Calculated properties

cubic InGa3N4 in P-43m, cubic by PBE+D3 => E_f -0.50 eV atom⁻¹